{"compound": "the gas-phase protolysis SnH3(CH3) + H2 → SnH4 + CH4", "method": "ωB97M-V//ωB97X-D3(BJ)", "ΔH_rxn at 298 K [kJ/mol]": -36.4, "ΔG_rxn (100 °C, 1 bar) [kJ/mol]": -36.6, "ΔG_rxn (200 °C, 1 bar) [kJ/mol]": -36.2, "ΔG_rxn (300 °C, 1 bar) [kJ/mol]": -35.4, "ΔG_rxn (400 °C, 1 bar) [kJ/mol]": -34.3}
{"compound": "the gas-phase protolysis SiBr3OCH3 + CH3OH → SiBr2(OCH3)2 + HBr", "method": "r2SCAN-D4//ωB97X-D3(BJ)", "ΔH_rxn at 298 K [kJ/mol]": -36.0}
{"compound": "gas-phase formation of NiH₂ and AlH₂Cl from NiHCl and AlH₃ via ligand exchange", "method": "PBE0-D3(BJ)//ωB97X-D3(BJ)", "remark": "not checked against measurements; a ground state's spin is unsure", "ΔH_rxn at 298 K [kJ/mol]": -12.9}
{"compound": "the gas-phase protolysis MoCp2Cl2 + HCOOH → Mo(HCOO)CpCl2 + CpH", "method": "r2SCAN-D4//ωB97X-D3(BJ)", "remark": "the same calculation in ωB97M-V missed its lab check on transition metals' reaction enthalpies", "ΔH_rxn at 298 K [kJ/mol]": 19.2}
{"compound": "gas-phase ligand exchange Ni(tmeda)Cl2 + Al(CH3)3 → Ni(tmeda)(CH3)Cl + Al(CH3)2Cl", "system": "tmeda: tetramethylethylenediamine", "method": "ωB97M-V//ωB97X-D3(BJ)", "remark": "not checked against measurements; a ground state's spin is unsure", "ΔH_rxn at 298 K [kJ/mol]": 25.7, "ΔG_rxn (100 °C, 1 bar) [kJ/mol]": 22.1, "ΔG_rxn (200 °C, 1 bar) [kJ/mol]": 20.7, "ΔG_rxn (300 °C, 1 bar) [kJ/mol]": 19.2, "ΔG_rxn (400 °C, 1 bar) [kJ/mol]": 17.6}
{"compound": "homogeneous gas reaction RhCl₃ + GeH₃ → RhCl₂ + GeH₃Cl (abstraction route)", "method": "PW6B95-D3(BJ)//ωB97X-D3(BJ)", "remark": "the same calculation in ωB97M-V missed its lab check on transition metals' reaction enthalpies; a ground state's spin is unsure", "ΔH_rxn at 298 K [kJ/mol]": -211.5}
{"compound": "gas-phase abstraction Mo((CH3)3CN)2Cl2 + SiCl3 → Mo((CH3)3CN)2Cl + SiCl4", "method": "PW6B95-D3(BJ)//ωB97X-D3(BJ)", "remark": "the same calculation in ωB97M-V missed its lab check on transition metals' reaction enthalpies", "ΔH_rxn at 298 K [kJ/mol]": -40.0}
{"compound": "gas-phase conversion of the N,N'-dimethylacetamidinate complex Rh(Me-amd)(CO) to RhH(Me-amd)Br(CO) by oxidative addition of HBr", "system": "Me-amd: N,N'-dimethylacetamidinate", "method": "PW6B95-D3(BJ)//ωB97X-D3(BJ)", "remark": "the same calculation in ωB97M-V missed its lab check on transition metals' reaction enthalpies", "ΔH_rxn at 298 K [kJ/mol]": -152.7}